First-principles data

hexagonal close-packed magnesium by DFT (PBE) => DOS within ~0.4 eV of E$_F$ 0.392 states/eV per atom
TaBaO$_3$ (space group Pm-3m), Nb on the Ta site (Nb$_\text{Ta}$), 12.5% Nb doping by DFT (PBEsol) (remark: doubtful) => DOS within ~0.4 eV of E$_F$ 0.249 states/eV per atom